DFT results

Task: estimate the DFT-PBEsol result for Mn3AuN (space group Pm-3m, no. 221) (remark: not the ground state).
Answer: volume 12.0 Å³/atom